{"formula": "AlNaS₂", "sg": "P6₃mc, hexagonal", "case": "P on the S site (PS)", "xc": "HSE06 hybrid DFT", "depth of the defect donor level from the conduction band edge (HSE06 hybrid functional) [eV]": 1.55}
{"formula": "AsCaNa", "sg": "Pnma, orthorhombic", "case": "H in an interstitial position (Hᵢ)", "xc": "the study of a defect in HSE06 (on r2SCAN+rVV10's structures)", "depth of the defect donor level from the conduction band edge (HSE06 hybrid functional) [eV]": 1.02, "acceptor transition level of the defect above the valence band maximum (HSE06) [eV]": 0.82, "HSE06 energy separation between the deepest defect level and the nearest band edge [eV]": 0.82}
{"formula": "BeS₂Zn", "sg": "I4̄2d, tetragonal", "case": "P on the S site (PS)", "xc": "the study of a defect in HSE06 (on r2SCAN+rVV10's structures)", "depth of the defect donor level from the conduction band edge (HSE06 hybrid functional) [eV]": 3.19, "acceptor transition level of the defect above the valence band maximum (HSE06) [eV]": 1.17, "HSE06 energy separation between the deepest defect level and the nearest band edge [eV]": 1.17}
{"formula": "S₂TeY₂", "sg": "Immm, orthorhombic", "case": "H in an interstitial position (Hᵢ)", "xc": "the study of a defect in HSE06 (on r2SCAN's structures)", "depth of the defect donor level from the conduction band edge (HSE06 hybrid functional) [eV]": 1.10, "acceptor transition level of the defect above the valence band maximum (HSE06) [eV]": 1.52, "HSE06 energy separation between the deepest defect level and the nearest band edge [eV]": 1.10}
{"formula": "BaLaI5", "sg": "P21/m", "case": "Te on I's site", "xc": "the study of a defect in HSE06 (on r2SCAN+rVV10's structures)", "depth of the defect donor level from the conduction band edge (HSE06 hybrid functional) [eV]": 2.06, "acceptor transition level of the defect above the valence band maximum (HSE06) [eV]": 1.09, "HSE06 energy separation between the deepest defect level and the nearest band edge [eV]": 1.09}
{"formula": "Cu2Si2S5", "sg": "C2", "case": "P on S's site", "xc": "HSE06 hybrid DFT", "depth of the defect donor level from the conduction band edge (HSE06 hybrid functional) [eV]": 3.00}
{"formula": "O₃Sb₂Sr₃", "sg": "P6₃, hexagonal", "case": "H in an interstitial position (Hᵢ)", "xc": "the study of a defect in HSE06 (on r2SCAN's structures)", "depth of the defect donor level from the conduction band edge (HSE06 hybrid functional) [eV]": 1.01, "acceptor transition level of the defect above the valence band maximum (HSE06) [eV]": 1.28, "HSE06 energy separation between the deepest defect level and the nearest band edge [eV]": 1.01}
{"formula": "H₆Mg₂Ru", "sg": "Fm3̄m, cubic", "case": "H interstitial (Hᵢ)", "xc": "the study of a defect in HSE06 (on r2SCAN's structures)", "depth of the defect donor level from the conduction band edge (HSE06 hybrid functional) [eV]": 0.97, "acceptor transition level of the defect above the valence band maximum (HSE06) [eV]": 3.56, "HSE06 energy separation between the deepest defect level and the nearest band edge [eV]": 0.97}